Computed values

Calculations on tetragonal CuF6Zr (I4/m) with HSE06 yield a largest local spin magnetic moment μ_spin of 0.891 μ_B.